Ti15Te11Br in Cm; LDA; density of states N(E) averaged over approximately E_F ± 0.4 eV 0.880 states/eV per atom
high-temperature Ru2Ge3, Mo incorporated on the Ge sublattice (MoGe) (5-fold site), x_Mo = 8.33%; PBEsol+DMFT; max. long-lived d moment (PM state) 0.769 μB; maximum equal-time d-shell moment 1.905 μB
CoNiAs in P-62m, (10-10) surface, 20.8 Å film; AM05 (remark: doubtful: it includes the strain energy of another functional's geometry); E_surf 1.74 J/m²
Sc3Au2Al4 in C2/m; HSE06; calculated VBM–CBM gap 0.00 eV
monoclinic O9 Pb2 Sr1 Ti3 in Pm, monoclinic, neutral Pb vacancy (VPb) (site 1 of 2), 30-atom supercell; r2SCAN; average outward breathing displacement of the defect's nearest neighbours 0.211 Å; maximum atomic displacement in the host lattice 0.614 Å
Mg2Cd3S2Se3 in Cm, Cu substituting for Mg (next to 1 S and 3 Se), 1 in 6; r2SCAN; calculated width of the largest electronic gap close to E_F 1.411 eV; calculated electronic gap between occupied and empty levels 0.000 eV
PtNi2Al3 in P-3m1, (10-10) surface, 7.2 Å film; HSE06; workfunction 4.54 eV
orthorhombic Cu1 O3 Sr2 in Immm, orthorhombic, Cd incorporated on the Sr sublattice (CdSr), 1 of 10 replaced; r2SCAN; density of states N(E) averaged over approximately E_F ± 0.4 eV 0.127 states/eV per atom